First-principles data

Al3BP3As (space group Pmm2) by GFN1-xTB (tight binding) -> Debye temperature from elastic wave velocities 464.8 K
tetragonal VPdGa2 (space group P4/mmm, no. 123) by PBEsol -> Debye temperature from elastic wave velocities 346.3 K
orthorhombic InGa2Sb3 (space group Cmc21, no. 36) by PBEsol -> Debye temperature from elastic wave velocities 227.2 K
tetragonal LiHg2AlSe4 (space group I-4, no. 82) by PBEsol -> Debye temperature from elastic wave velocities 181.7 K
orthorhombic PbGe5C2 (space group Pmm2, no. 25) by PET-OMAD-S (machine-learned potential) -> Debye temperature from elastic wave velocities 339.3 K
tetragonal SrMg2H6 (space group P4/mmm, no. 123) by N12 -> Debye temperature from elastic wave velocities 509.6 K
AuTaO3 (space group R-3c) by PBEsol -> Debye temperature from elastic wave velocities 336.1 K
orthorhombic Hf3NbN4 (space group Pmm2, no. 25) by PBEsol -> Debye temperature from elastic wave velocities 533.4 K